DFT results

formula & symmetry & case & theory & result \\
\hline
GeBiInTe4 & - & atomically thin sheet & HSEsol & calculated band gap 0.3 eV \\
rhombohedral ordered Ge1.5Si1.5N4 & #166 & - & DFT (PBEsol) & lowest optical phonon at the zone centre (negative if imaginary) 218.9 cm⁻¹; mean electronic relative permittivity 5.989; long-wavelength refractive index (mean over directions) 2.447; birefringence (extraordinary less ordinary index) 0.047 \\